CuAl2 [I4/mcm], (112) surface, outer planes as cut: Al/Al2Cu2/Al/Al at depths of 0.0/0.7/1.3/2.1 Å, axes: 6.0 × 6.0 × 4.9 Å / rev-vdW-DF2 (remark: not checked against measurements) / work function 4.4 eV